formula; case; functional; remark; base-10 logarithm of the defect diffusivity in cm²/s at 100 °C in the +2 charge state; base-10 logarithm of the defect diffusivity in cm²/s at 200 °C in the +2 charge state; base-10 logarithm of the defect diffusivity in cm²/s at 300 °C in the +2 charge state; base-10 logarithm of the defect diffusivity in cm²/s at 400 °C in the +2 charge state
O vacancy in low-density a-InGaZnO4 (density 5.53 g/cm³); N = 168 atoms, sample 1; r2SCAN + transition-state theory; "a learned potential made the glass; not checked against measurements"; -20.4; -16.5; -14.0; -12.2